DFT results

compound & space group & method & result \\
\hline
FeMoCl6 & P-31c & r2SCAN+U+rVV10 & energy of exfoliation 12.5 meV Å⁻²; E$_{exfol}$/atom 51 meV per atom; exfoliation energy from a more stable stacking 12.7 meV Å⁻²; depth of the monolayer valence band maximum below the vacuum level 7.46 eV \\
Ba2 Ir1 & C2/m & r2SCAN+rVV10 & energy of exfoliation 31.9 meV Å⁻²; E$_{exfol}$/atom 168 meV per atom; density of states D(E$_{F}$) of the free-standing layer 0.83 per eV per atom; monolayer WF 2.45 eV; layer height h from lowest to highest nucleus 3.76 Å \\
Ag2 Br8 Ir1 Na1 & P-1 & r2SCAN+rVV10 & energy of exfoliation 15.1 meV Å⁻²; E$_{exfol}$/atom 68 meV per atom; depth of the monolayer valence band maximum below the vacuum level 6.62 eV \\
Ca1 Cl6 Co2 & C2/m & r2SCAN+U+rVV10 & energy of exfoliation 11.3 meV Å⁻²; E$_{exfol}$/atom 30 meV per atom; exfoliation energy from a more stable stacking 12.9 meV Å⁻²; depth of the monolayer valence band maximum below the vacuum level 7.83 eV \\
Se2 Ta1 & Pm & r2SCAN+rVV10 & energy of exfoliation 22.4 meV Å⁻²; E$_{exfol}$/atom 77 meV per atom; depth of the monolayer valence band maximum below the vacuum level 5.68 eV \\
Bi1 Br4 I1 & C2/c & r2SCAN+rVV10 & energy of exfoliation 8.1 meV Å⁻²; E$_{exfol}$/atom 31 meV per atom; exfoliation energy from a more stable stacking 10.7 meV Å⁻²; depth of the monolayer valence band maximum below the vacuum level 6.90 eV \\
ScCrO2Cl2 & Pmm2 & r2SCAN+U+rVV10 & energy of exfoliation 14.0 meV Å⁻²; E$_{exfol}$/atom 30 meV per atom; vacuum potential jump across the isolated layer 0.28 eV; monolayer total magnetic moment 3 μB per formula unit \\
Ag3 Br8 In1 & C2/m & r2SCAN+rVV10 & energy of exfoliation 14.4 meV Å⁻²; E$_{exfol}$/atom 65 meV per atom; density of states D(E$_{F}$) of the free-standing layer 0.54 per eV per atom; monolayer WF 6.54 eV \\
Na1 Nb2 P1 S10 & C2/c & r2SCAN+rVV10 & energy of exfoliation 18.1 meV Å⁻²; E$_{exfol}$/atom 32 meV per atom; depth of the monolayer valence band maximum below the vacuum level 5.44 eV; monolayer EA 3.58 eV \\
SrAu2Bi4 & Cmmm & r2SCAN+rVV10 & energy of exfoliation 36.0 meV Å⁻²; E$_{exfol}$/atom 110 meV per atom; density of states D(E$_{F}$) of the free-standing layer 0.35 per eV per atom; monolayer WF 4.41 eV; layer height h from lowest to highest nucleus 6.42 Å \\
YCrF6 & C2/m & r2SCAN+U+rVV10 & energy of exfoliation 24.7 meV Å⁻²; E$_{exfol}$/atom 80 meV per atom; exfoliation energy without layer relaxation 30.2 meV Å⁻²; depth of the monolayer valence band maximum below the vacuum level 7.94 eV \\
S1 Se1 Ta4 & P4mm & r2SCAN+rVV10 & energy of exfoliation 38.5 meV Å⁻²; E$_{exfol}$/atom 71 meV per atom; density of states D(E$_{F}$) of the free-standing layer 0.61 per eV per atom; vacuum potential jump across the isolated layer 0.14 eV; layer height h from lowest to highest nucleus 7.06 Å \\
CdIn2I2Cl2 & C2/m & r2SCAN+rVV10 & energy of exfoliation 16.4 meV Å⁻²; E$_{exfol}$/atom 76 meV per atom; depth of the monolayer valence band maximum below the vacuum level 5.95 eV \\
Te2 W1 & P6$_{3}$/mmc & r2SCAN+rVV10 & energy of exfoliation 23.0 meV Å⁻²; E$_{exfol}$/atom 83 meV per atom; depth of the monolayer valence band maximum below the vacuum level 4.88 eV; monolayer EA 3.71 eV \\
Y4N3 & R-3m & r2SCAN+rVV10 & energy of exfoliation 148.7 meV Å⁻²; E$_{exfol}$/atom 223 meV per atom; density of states D(E$_{F}$) of the free-standing layer 0.22 per eV per atom; monolayer WF 3.56 eV; monolayer total magnetic moment 2.17 μB per formula unit \\
MnGeS4 & C2/m & r2SCAN+rVV10 & energy of exfoliation 18.4 meV Å⁻²; E$_{exfol}$/atom 61 meV per atom; exfoliation energy from a more stable stacking 19.0 meV Å⁻²; depth of the monolayer valence band maximum below the vacuum level 6.50 eV \\